Simulation summary

| formula | symmetry | theory | volume per atom [Å³/atom] |
|---|---|---|---|
| ZrIrAl5 | P4/mmm, No. 123 | r²SCAN | 17.0 |
| ScHfSi2 | P21/m | r²SCAN | 17.4 |